Simulation summary

monoclinic gallium sesquioxide, defect pair of carbon incorporated on the oxygen sublattice and magnesium incorporated on the gallium sublattice
functional: HSE06
remark: C_O–Mg_Ga(+5) has rearranged away from the named sites; C_O–Mg_Ga(+5) may not be converged; the host may rearrange around C_O–Mg_Ga(+5)
metastable (5+/4+) CTL above the VBM: 2.33 eV
metastable (5+/4+) CTL below the CBM: 1.86 eV

BaYMn2O5 (P4/mmm), (101) surface, ending in half a plane of Ba over O
functional: r²SCAN
isotropic part of the surface stress tensor (positive for tension): 2.5 N/m